First-principles data

Task: estimate the PBEsol result for VMnCoCu (Pmmm, No. 47) (remark: doubtful).
Answer: cell volume per atom 11.2 Å^3/atom

Task: estimate the HSE06 result for PdCu4Ag2In2 (C2/m, No. 12) (remark: doubtful: it relaxed to a cell whose proportions differ from the given one's by over 8%).
Answer: N(E) within ~0.2 eV of EF 0.259 states/eV per atom

Task: estimate the HSE06 result for akimotoite (magnesium metasilicate) (R-3, No. 148).
Answer: CBM effective mass 0.40 mₑ

Q: What does r2SCAN give for Pb2SiGe2 (Cm, No. 8) (+2% uniaxial strain parallel to [100])?
A: The total energy per atom referenced to zero strain is 2.540 meV atom⁻¹ and the uniaxial tensile stress (negative in compression) is 1.476 GPa.

Task: estimate the PBEsol result for Sb2S3 (antimony sulfide) (R-3c, No. 167) (same cell size and shape as Sb2Se3).
Answer: theoretical minimum direct energy gap 0.636 eV
In the lab, unstrained Sb2S3 (Pnma) shows a smallest direct gap of 1.72 eV (single crystal, direct, optical absorption).

Q: What does HSE06 give for CsAgAu2Se2 (C2/m, No. 12) (C2/m configuration, 67% heteroatomic pairs)?
A: The theoretical energy band gap is 2.60 eV.

Q: What does WC give for Ag2HgSiS4 (Pmn21, No. 31) (-4.5% biaxial (001) strain at constant perpendicular cell length)?
A: The theoretical energy band gap is 0.63 eV.

Task: estimate the WC result for BeP2 (P21/c) (+1% biaxial strain in the (010) plane).
Answer: theoretical energy band gap 0.97 eV